Calculated properties

1. La-doped layered hexagonal Al0.67Sc0.33N (8.33% of cation sites, layers held flat), in-plane lattice fixed to that of wurtzite (0001) at -1% biaxial strain, one Al28Sc16La4N48 special quasirandom structure: r2SCAN+rVV10 volume per cation site 22.23 Å³, c/a axial ratio 1.434, mean of the two in-plane normal stresses (positive in tension) -25.4 GPa
2. wurtzite Al0.75Sc0.25N with Si on 2.08% of the cation sites and C on 2.08% of the anion sites, fully relaxed, single Al35Sc12SiCN47 SQS: r2SCAN+rVV10 volume per cation site 22.43 Å³, c/a axial ratio 1.551, mean wurtzite u value 0.3912